Crystal & Symmetry & Case & Theory & Remark & Result \\
\hline
diffusion of palladium in bulk iridium & - & - & r2SCAN & this method missed its lab check & migration barrier of the pair of substitutional Pd and a vacancy on Ir sites 2.60 eV \\
Si0.5Ge0.5(100)-(2×1), with one Cl on each dimer atom & - & etch step (*Si)2SiCl2 + Cl2(g) → (*Si)SiCl3 + *SiCl (Cl2 breaking the Si-Si back bond; once the site has reacted with 1 Cl2), at the Si that starts bonded to Cl at 2.04, Cl at 2.06, Si at 2.33 and Si at 2.33 Å, whose 2.33 Å bond breaks, 1.22 nm² cell & transition-state theory on HSE06-D3(BJ)//r2SCAN+rVV10 & r2SCAN+rVV10 missed its lab check on barriers; a higher saddle may lie on the way; a lower path may exist; includes the strain of a crowded layer; one random arrangement of the alloy & log10 of the rate of crossing the barrier in s⁻¹ (from the gas at 1 Torr, per free site, 25 °C) -14.9; log10 of the rate of crossing the barrier in s⁻¹ (from the gas at 1 Torr, per free site, 250 °C) -7.6; log10 of the rate of crossing the barrier in s⁻¹ (from the gas at 1 Torr, per free site, 600 °C) -3.5; log10 of the rate constant of crossing the barrier in s⁻¹ (from the adsorbed state, 25 °C) -8.5; log10 of the rate constant of crossing the barrier in s⁻¹ (from the adsorbed state, 250 °C) 0.0 \\
the reaction CH3* → CH2* + H* on Al/Cu-terminated θ-CuAl2(101) & - & - & r2SCAN+rVV10//rev-vdW-DF2 & the same calculation in rev-vdW-DF2 missed its lab check & activation barrier from the adsorbed reactant 1.33 eV \\
gaseous ZrCpMe3 & - & name: (cyclopentadienyl)trimethylzirconium & binary-encounter-Bethe (BEB) theory on Hartree-Fock orbitals with an ωB97M-V threshold & not checked against measurements & electron-impact ionization rate coefficient (Maxwellian electrons, kT = 2 eV) 9.6e-16 m³/s; electron-impact ionization rate coefficient (Maxwellian electrons, kT = 3 eV) 6.7e-15 m³/s \\
the gas-phase ligand exchange MoI4 + SiH3N(CH3)2 → Mo(N(CH3)2)I3 + SiH3I & - & - & ωB97X-D3(BJ) & - & Mo-N distance (new bond in the first product) 1.85 Å; Mo-N Mayer bond order (new bond in the first product) 1.22; Hirshfeld charge on the Mo in the first product 0.44 e; Si-I distance (new bond in the second product) 2.42 Å; Si-I Mayer bond order (new bond in the second product) 1.14; Hirshfeld charge on the Si in the second product 0.28 e \\
α-AlF3 & R-3c & Se on F's site, with the pure elements as reservoirs & HSE06 & an unsure finite-size correction; not checked against measurements & formation energy with Fermi level at valence band top (charge +5) -4.75 eV \\
MgO:Cd (rock salt, 4 Cd_Mg in 16 f.u.) & - & single SQS, zero stress, space group P1, pseudocubic axes with a ≤ b ≤ c & LDA & the same calculation in PBEsol on the r2SCAN+rVV10 structure missed its lab check & optical permittivity along a 3.76; optical permittivity along b 3.77; optical permittivity along c 3.87 \\
a-In-Zn-O (cation ratio In:Zn = 1:2) & - & In atom (bonded to 5 O; 4.00 Å from the defect) at interstitial H (charge -1; as H on metal; nearest metals Zn at 1.6 Å, Zn at 1.7 Å, In at 2.8 Å, Zn at 2.8 Å and Zn at 3.3 Å) & r2SCAN & such values missed their lab check, which had only other elements; a learned potential made the glass; usually not the lowest form at this charge & quadrupole coupling C_Q of ¹¹⁵In -109 MHz; field-gradient asymmetry η 0.80 \\
pre-reactive complex for the protonolysis reaction Al(C$_2$H$_5$)$_2$I + HI → Al(C$_2$H$_5$)I$_2$ + C$_2$H$_6$ in the gas phase & - & spin singlet & r2SCAN-D4//ωB97X-D3(BJ) & not checked against measurements & enthalpy at 298 K relative to the separated reactants -22.5 kJ/mol \\
Co & P63/mmc & free-standing 2.98 nm thick (10-10) film, 28 atomic layers, both faces Co-terminated and cut 0.71 Å above the next layer, 300 K, current along [1-210], by projection on atomic spheres & PBEsol & a lower magnetic state may have been missed & share of the ballistic conductance (layer 1 from the top) 4.1 %; share of the ballistic conductance (layer 2 from the top) 3.6 %; share of the ballistic conductance (layer 3 from the top) 3.7 %; share of the ballistic conductance (layer 4 from the top) 3.4 %; share of the ballistic conductance (layer 5 from the top) 3.5 %; share of the ballistic conductance (layer 6 from the top) 3.4 % \\
cubic Al$_2$Sc & Fd$\bar{3}$m, no. 227 & free-standing 1.07 nm thick (100) film, 11 atomic layers, Al-terminated on both faces, 300 K, current along the less conductive in-plane <110> axis & r2SCAN & not checked against measurements & ballistic conductance per width 4.74 G₀/nm; ballistic conductance per cross-sectional area 0.343 ×10¹⁵ S/m²; ratio to the bulk's ballistic conductance per area 0.630; ratio to the bulk's conductivity (at the same constant relaxation time) 0.373 \\
single Hf atom on freestanding GaSe monolayer with one Se vacancy in the top Se layer & - & adsorbed state for incidence from below & r2SCAN+rVV10 & - & Bader charge of Hf 1.21 e; Hirshfeld moment of Hf 1.57 μB; net spin moment 2 μB; shortest Hf-Se distance 2.50 Å \\
Fe monomer at a close-packed step on Nb(110) & - & - & PBEsol & the same calculation in r2SCAN+rVV10 missed its lab check on metal adatoms; one such structure, met by chance & adsorption energy from the free atom, once it has entered or rearranged the surface -5.415 eV \\
hydroxylated α-Al$_2$O$_3$(0001) (15.3 bridging OH/nm²) & - & band of the Al-O stretch of OH bonded to two Al (mixed with the bend of OH bonded to two Al; the lower in wavenumber of 2 such; one mode per cell) at the reacting site after the step O-H* + Hf(MeCp)2Me(OMe) → O-Hf(MeCp)2(OMe)* + CH4, 1.4 nm² supercell & rev-vdW-DF2 & the product may have lower forms & mean length of the stretching bonds 1.837 Å \\
cubic Ni$_3$Si & Pm$\bar{3}$m, no. 221 & Y substituting for Si & optB86b-vdW on r2SCAN geometries & not checked against measurements & solution energy (against bulk Y and bulk Si) 1.77 eV \\
hexagonal Ti & P6$_3$/mmc, no. 194 & Cl hopping between interstitial positions & r2SCAN+rVV10 on rescaled r2SCAN geometries & not checked against measurements & migration barrier for diffusion in three dimensions (without zero-point energy) 1.59 eV; migration barrier for diffusion in three dimensions (with zero-point energy from r2SCAN) 1.56 eV \\
amorphous Ga-Zn oxide (Ga:Zn = 1:5) & - & O atom (bonded to 1 Ga and 3 Zn; 3.70 Å from the defect) at interstitial H (charge +1; as a hydroxyl; nearest metals Zn at 2.4 Å, Zn at 2.5 Å, Zn at 2.5 Å, Zn at 2.6 Å and Zn at 2.8 Å) & LAK on r2SCAN geometries & such values missed their lab check; a learned potential made the glass; includes a lasting rearrangement of the glass & quadrupole coupling C_Q of ¹⁷O 2.27 MHz \\
layered hexagonal (held flat) AlN with Sr on 4.17% of the cation sites and Zr on 4.17% of the cation sites & - & stress-free, one quasi-random Al44Sr2Zr2N48 cell & r2SCAN+rVV10 & not checked against measurements & lattice constant a 3.347 Å; lattice constant c 4.246 Å \\
single H atom on the Ru(0001) surface bearing 1.9 CH3C5H4 per nm² & - & 1.59 nm² surface supercell & r2SCAN+rVV10//rev-vdW-DF2 & the same calculation in rev-vdW-DF2 missed its lab check on clean surfaces; the clean surface's cell may differ in width & change in adsorption energy from the clean surface (positive if weaker) -0.04 eV \\
clean, distorted cubic TaN(100) surface & - & surface N atom (bonded to 2 Ta, and to C of the adsorbate; 0.8 Å above the adsorbate-free surface's top heavy atom) beside reacted CF2 (split into C (on N and Ta) and 2 × F (on Ta)), adsorbed at an areal density of 0.65/nm² & PBEsol ΔSCF on r2SCAN+rVV10 geometries & its lab check passed, but had no case like this; the thin slab distorts; the surface is metastable, as it has a lower form; the slab is probably too thin, so it may be 0.4 eV off; other products may be lower & core-level N 1s binding energy (from the Fermi level, calibrated to one measured line) 397.48 eV; core-level N 1s binding-energy shift (relative to the substrate's own line) -1.16 eV \\
rock-salt MgO & - & complex of Sc substituting for Mg and F substituting for O, charge 0, spin 1, about Cs symmetry, nucleus: O with 6 Mg at 2.10 to 2.14 Å, 3.59 Å from the atom with the most spin, mean of 2 alike & HSE06 & the ground state is unsure & principal ¹⁷O hyperfine value (smallest in size) -17.3 MHz; principal ¹⁷O hyperfine value (middle in size) -17.3 MHz; principal ¹⁷O hyperfine value (largest in size) -20.3 MHz; core-polarization part of the isotropic ¹⁷O hyperfine coupling 0.34 MHz \\
wurtzite GaN with Li on 4.17% of the cation sites and Nb on 4.17% of the cation sites & - & stress-free, one quasi-random Ga44Li2Nb2N48 cell, uniform polarization reversal through the layered hexagonal structure & HSE06 on r2SCAN+rVV10 geometries & not checked against measurements & switching barrier 384.3 meV per formula unit \\
ZnTe (space group F-43m) doped with Li to 1.1×10²¹ cm⁻³ (6.25% substitution of Zn) & - & periodic doping, neutral charge state, lattice vectors held at pristine r2SCAN+rVV10 values, SOC off & r2SCAN & not checked against measurements & dopant scattering potential for holes (rms matrix element times cell volume, between states 0.73 Å⁻¹ apart and 0.23 eV from the band edge) 37 eV Å³ \\
Rh & Fm-3m & randomly placed Cu atoms on Rh sites, 2.9 per 100 lattice sites & PBEsol & - & typical distance from Cu to the nearest Cu 4.15 Å; typical distance from Cu to the nearest Rh 2.66 Å; typical distance from Rh to the nearest Rh 2.66 Å \\
uncovered (100) face of copper & - & surface Cu atom (bonded to 8 Cu, and to F of the adsorbate; 0.1 Å above the adsorbate-free surface's top heavy atom; one of 2 alike) beside adsorbed atomic F, adsorbed at an areal density of 0.99/nm² & r2SCAN on r2SCAN+rVV10 geometries & - & Bader charge of Cu (ground state) 0.25 e; Bader charge of Cu (with the core hole, counting its charge) 0.73 e \\
α-GaN & - & complex of Be substituting for Ga and As substituting for N, charge +1, atom: N with 1 Be at 1.74 Å, 2 Ga at 2.02 Å and 1 As at 2.22 Å, 1.7 Å from the defect & r2SCAN ΔSCF & such values missed their lab check & core-level N 1s binding-energy shift (relative to the perfect crystal) 0.90 eV; initial-state part of the N 1s shift (relative to the perfect crystal) 1.45 eV; final-state (screening) part of the N 1s shift (relative to the perfect crystal) -0.55 eV \\
amorphous InGaZnO$_4$ cooled from the melt at 3 K/ps & - & O atom (bonded to 2 In, 1 Ga and 1 Zn at 1.90 to 2.15 Å), pristine structure from quench run 6 & HSE06 on r2SCAN geometries & such values missed their lab check; a learned potential made the glass & quadrupole coupling C_Q of ¹⁷O -2.15 MHz \\
4H-SiC(000-1), with one H on each top C atom, after adsorbing 1.0 O per nm² & - & 0.98 nm² cell & RPBE//r2SCAN+rVV10 & a rebuilt layer, which a real surface needn't reach; on the hexagonally stacked one of this polytype's two terraces; r2SCAN+rVV10 missed its lab check on level shifts & shift of the vacuum level from the unmodified surface (against the potential deep in the slab) 0.38 eV \\
amorphous multicomponent oxide with In, Ga and Zn cations in a mole ratio of 5:1:6 & - & O atom (bonded to 1 In, 1 Ga and 1 Zn; 1.92 Å from the defect) at interstitial H (charge +1; as a hydroxyl; nearest metals Zn at 2.4 Å, Ga at 2.5 Å, In at 2.7 Å, In at 2.7 Å and In at 3.0 Å) & LAK on r2SCAN geometries & such values missed their lab check; a learned potential made the glass; includes a lasting rearrangement of the glass; the sign means little, as η is near 1 & quadrupole coupling C_Q of ¹⁷O 3.14 MHz \\
amorphous In-Ga-Zn oxide (In:Ga:Zn = 3:1:1) & - & O atom (bonded to 1 In and 3 Zn at 2.01 to 2.13 Å), defect-free, quenched sample 8 & r2SCAN & such values missed their lab check; a learned potential made the glass & quadrupole coupling C_Q of ¹⁷O 3.66 MHz; field-gradient asymmetry η 0.10 \\
bare m-HfO$_2$(001) surface & - & C atom (in C4H10AlO; bonded to 3 H and C; one of 2 alike) of reacted AlMe2(OiPr) (split into C4H10AlO (on Hf and O) and CH3 (on Hf)), adsorbed at an areal density of 0.95/nm² & r2SCAN+rVV10 & the surface is metastable, as it has a lower form; other products may be lower & bond length C-H 1.09 Å; bond length C-C 1.51 Å; height above the adsorbate-free surface's top heavy atom 3.1 Å \\
trigonal W$_2$C & P$\bar{3}$1m, no. 162 & F trapped at a vacancy of C, energetically preferred C site, F adjacent to 6 W and 1 C, includes forming the vacancy, fluorine uptake from HF giving off H$_2$, removed atom going to pure carbon & RPBE on rescaled r2SCAN geometries & not checked against measurements & solution energy (without zero-point energy) 3.38 eV; solution energy (with zero-point energy from r2SCAN) 3.32 eV \\